Calculated properties

fluorite magnesium fluoride (-3% uniaxial strain parallel to [110]) was studied in PBE, where its energy relative to the unstrained structure equals 1.021 meV atom⁻¹ and its longitudinal stress in uniaxial tension (+) or compression (−) equals -1.023 GPa. Within PET-MAD-S 1.6 (machine-learned potential), rhombohedral Nb3Na2S6 in R32 (+2% strain along the [0001] axis, no transverse cell relaxation) is found to have an energy relative to the unstrained structure of 2.344 meV atom⁻¹ and a longitudinal stress in uniaxial tension (+) or compression (−) of 1.858 GPa. Within MACE-MPA-0 (machine-learned potential), monoclinic NiRu2 in C2/m (-1% biaxial strain parallel to (001)) is found to have an energy relative to the unstrained structure of 3.948 meV atom⁻¹ and an average in-plane stress (σxx + σyy)/2 (tensile > 0) of -4.995 GPa. Within rigid-ion Morse (force field), monoclinic ZnMgO2 in Pm ((010) plane strained biaxially by +2%, remaining dimensions unchanged) is found to have an energy relative to the unstrained structure of 7.937 meV atom⁻¹ and an average in-plane stress (σxx + σyy)/2 (tensile > 0) of 5.156 GPa. Within LDA, trigonal GaIn3Te2Se2 in P3m1 (+1.6% biaxial strain parallel to (0001)) is found to have an energy relative to the unstrained structure of 3.583 meV atom⁻¹ and an average in-plane stress (σxx + σyy)/2 (tensile > 0) of 1.159 GPa. Within PW91, Mg2CdZnO4 in P4/mmm (-1.5% biaxial strain in the (100) plane) is found to have an energy relative to the unstrained structure of 3.942 meV atom⁻¹ and an average in-plane stress (σxx + σyy)/2 (tensile > 0) of -4.031 GPa. monoclinic Zn3MgO4 in Cm (+3% strain along the [001] axis, no transverse cell relaxation) was studied in rigid-ion Morse (force field), where its energy relative to the unstrained structure equals 6.432 meV atom⁻¹ and its longitudinal stress in uniaxial tension (+) or compression (−) equals 5.785 GPa. hexagonal InMo3Se3 in P63/m ((0001) plane strained biaxially by -3%, remaining dimensions unchanged) was studied in PBEsol, where its energy relative to the unstrained structure equals 8.937 meV atom⁻¹ and its average in-plane stress (σxx + σyy)/2 (tensile > 0) equals -2.159 GPa.